| Formula | Space group | Functional | Remark | d_min(Hf–any atom) [Å] |
|---|---|---|---|---|
| monoclinic HfO2 | P21/c | DFT (PBEsol) | doubtful | 2.033 |